Na2PdS6 [No. 87] by r2SCAN+rVV10 => volume 21.9 Å³ per atom
K2CoO3 [No. 2] by r2SCAN+U => largest atomic moment 2.84 μB, magnetisation 0.00 T, lead of parallel spins over the best other order -82.2 meV per magnetic atom
MgTlBi [No. 129] by r2SCAN+rVV10 => shear modulus 7.4 GPa, Young's modulus 20.4 GPa
Ra3MoO6 [No. 12] by r²SCAN => net moment 0.00 μB per atom